Crystal & Symmetry & Case & Theory & Volume [Å³/atom] \\
\hline
BiAsTe & C2/m & at 1 GPa & r2SCAN+D3(BJ) & 30.6 \\